Computed values

| Compound | System | Method | Remark | Impurity segregation energy with respect to a substitutional lattice site in bulk Al₃Sc (negative if bound) [eV] |
|---|---|---|---|---|
| Si substituting for Al at the coincidence interface of Al3Sc(111) with Si-terminated 3C-SiC(111) | most open Al site substituted (one solute per 1.16 nm²), 4:13 commensurate cells, misorientation 13.9°, SiC strains 4.1% and 4.1% | r2SCAN | not checked against measurements; an idealized interface, with no sites tried inside the SiC | -0.06 |
| chlorine substituting for scandium at the coincidence interface of Al₃Sc(111) with N-terminated wurtzite-type AlN(0001̄) | most open Sc site substituted (one solute per 1.16 nm²), 4:13 commensurate cells, misorientation 13.9°, AlN strains 3.2% and 3.2% | r2SCAN | not checked against measurements; an idealized interface, with no sites tried inside the AlN; the solute relaxes over 1 Å off that site | -2.34 |